Formula & Space group & System & Method & Remark & Result \\
\hline
Pt$_5$PdZn$_4$ (101) surface & No. 123 & 11.1 Å film & HISS & - & work function Φ 4.47 eV \\
ZnSnSiO$_5$ & No. 38 & neutral missing Zn atom (V$_\text{Zn}$) (2-fold site), 48-atom cell & DFT-HSE06 & - & calculated maximum gap around the Fermi energy 1.623 eV; calculated energy of the lowest unoccupied state relative to the highest occupied state 0.000 eV; net spin magnetic moment per cell 2 μ_B; maximum local spin moment 0.293 μ_B \\
ordered Mg$_{0.4}$Cd$_{0.4}$Zn$_{0.2}$S (100) surface & No. 44 & 6.0 Å film & r2SCAN+D3(BJ)-ATM & - & surface energy γ 0.69 J m-2 \\
tantalum disulphide & No. 166 & substitutional Pt impurity at the Ta site (Pt$_\text{Ta}$), 25% Pt & LAK & - & mean density of states in a window of roughly ±0.4 eV centred on E$_F$ 0.375 states/eV per atom \\
Cs4BeAsP & R3m & - & DFT-PBEsol & - & hole conductivity effective mass (directional harmonic mean) 1.062 m0; G$_{VRH}$ 6.83 GPa; polycrystalline Young's modulus (Hill) 17.77 GPa; highest Gamma-point phonon wavenumber of the calculated cell 814.8 cm-1; alloy formation enthalpy from the R$\bar{3}$m parent compounds Cs$_4$BeP$_2$ and Cs$_4$BeAs$_2$ 0.431 meV/atom; isotropic Poisson ratio (VRH) 0.301 \\
NbMo7 & P4/mmm & Ti substituting for Mo (site 1 of 4), 1 in 28 & DFT-HSE06 & - & mean density of states in a window of roughly ±0.4 eV centred on E$_F$ 0.394 states/eV per atom \\
ordered Rb$_{0.5}$K$_{0.5}$ClF$_6$ & No. 148 & - & DFT (LDA) & doubtful: it includes the strain energy of another functional's geometry & formation enthalpy -1.48 eV atom⁻¹ \\
Zr$_2$BN & No. 63 & - & DFT-r2SCAN & - & formation enthalpy -1.38 eV atom⁻¹ \\